Ba₂O₃Zr (Immm) by r2SCAN => average volume per atom 19.2 A^3/atom
C₁₅H₁₂N₆O₃Zn (P-1) by r2SCAN with spin–orbit coupling => band gap Eg including spin-orbit coupling (r2SCAN) 3.00 eV
Sc2RhAg (P4/mmm) by r2SCAN => shortest Sc–Rh bond length 2.79 Å, shortest Sc–Ag bond length 2.96 Å
F₈Mg₂Pd (C2/m) by r2SCAN => shortest Pd–F bond length 1.91 Å, shortest Mg–F bond length 1.95 Å